formula, system, method, remark, result
"the first transition state in the aqueous cleavage of the Si-C bond of Si(OH)3-C6H5 (a cluster model of a low-k film, as made or after a plasma) by F⁻", "3 further explicit waters, etchant at 1 mol/L, associative path; at this point: Si-F forms", B3LYP-D4/C-PCM, -, Si-C bond distance (bond to the leaving group) 1.857 angstrom; imaginary frequency (absolute value) 167 1/cm; bond-forming Si–F distance 2.284 angstrom; bond angle between the attacking and departing groups 84 °
"substrate-free Hf0.5Zr0.5O2 film 6 cation layers thick, cut parallel to the (001) plane of the antipolar Pbca crystal", "Miller indices for a 10.0 × 5.2 × 5.1 Å cell, alternating Hf and Zr planes, unpassivated, 2 La_Hf + 1 V_O per 53 Å² cell, dopants in the subsurface cation layer", LDA on r2SCAN+rVV10 geometries, not checked against measurements, La solution energy with hexagonal La2O3 as reactant and monoclinic HfO2 as product -0.395 eV per La; doping-induced shift of the dopant-side vacuum level relative to the far-side vacuum level 1.17 eV